At the r2SCAN+rVV10 level, a K-on-Zn substitution in MgZnSe₂ (P4̄m2) (ordered alloy) shows a potassium Bader net charge at a total defect charge of -1 of 0.77 e.
At the DFT-r2SCAN level, the point defect K_Ga in ordered Ga0.75Al0.25P (P-43m, #215) (an ordered alloy) shows a potassium Bader net charge at a total defect charge of 0 of 0.73 e, a potassium Bader net charge at a total defect charge of -1 of 0.72 e and a potassium Bader net charge at a total defect charge of -2 of 0.72 e.